Formula, Space group, System, Method, Remark, "295 K ordinary Hall coeff. (low field, B along a, − for electrons, + for holes) [×10⁻¹⁰ m³/C]", Weak-field ordinary Hall coefficient at 295 K with the magnetic field along the b axis [×10⁻¹⁰ m³/C], "295 K low-field ordinary Hall coefficient (B along c, electrons negative, holes positive) [×10⁻¹⁰ m³/C]", "295 K ordinary Hall coeff. (low field, avg. over directions, − for electrons, + for holes) [×10⁻¹⁰ m³/C]"
Cu7Cd4As, Pnnm, "structure optimized with r2SCAN, axes chosen so that b > a > c", PBEsol + Boltzmann transport with a constant mean free path, the same calculation in r2SCAN missed its lab check; a component's sign depends on the scattering that is assumed, 0.946, 0.379, 2.31, 1.21